Computed values

Cu2TiN2 in P-3m1
functional: SevenNet-0 (machine-learned potential)
remark: without LO-TO splitting
highest phonon wavenumber at q = 0 (without LO–TO splitting): 479 1/cm

W$_{5}$Mn in Cmmm
functional: SevenNet-l3i5 (machine-learned potential)
formation energy from the elements: 0.06 eV/atom

ZrNi$_{2}$In$_{5}$ in I4/mmm
functional: SOGGA
density of states within about 0.2 eV of the Fermi energy: 0.367 states/eV per atom

ScCu$_{4}$Sb$_{2}$ in P4$_{2}$/mnm
functional: r2SCAN meta-GGA
density of states within about 0.4 eV of the Fermi energy: 0.351 states/eV per atom

ZrPd$_{6}$Ga in Amm2
functional: DFT (PBEsol)
density of states within about 0.4 eV of the Fermi energy: 0.491 states/eV per atom

MoMnGaC in P$\bar{3}$m1
functional: DFT (PBEsol)
magnetic moment per atom: 0.54 μB/atom

As2S2Se in R3m, -0.5% biaxial strain in the (0001) plane
functional: r²SCAN+D3(BJ)
remark: doubtful
directionally averaged hole effective mass (harmonic mean): 1.200 m_e

C$_{2}$H$_{10}$N$_{2}$OTe$_{3}$W in P2$_{1}$/c
functional: r²SCAN+D3(BJ)
formation energy from the elements: -0.32 eV/atom

KNp$_{2}$Se$_{6}$ in Immm
functional: r²SCAN-L
magnetic moment per atom: 0.71 μB/atom

CsFe$_{2}$Bi$_{2}$ in I4/mmm
functional: r2SCAN meta-GGA
density of states within about 0.2 eV of the Fermi energy: 0.449 states/eV per atom
DOS spin polarization near E$_{F}$: -33.00 %
largest on-site spin moment: 2.892 μ_B

Hf2Sn3Se10 in P-3m1
functional: M08-SO
calculated energy gap: 2.96 eV

CaMgIn2Al in I-4m2
functional: r2SCAN meta-GGA
formation energy from the elements: -0.32 eV/atom